Simulation summary

cubic BiNbRu [F4̄3m]; rSCAN; effective mass of electrons: 0.32 m₀
YSc4InN6 [Pmmm]; LAK; effective mass of electrons: 0.36 m₀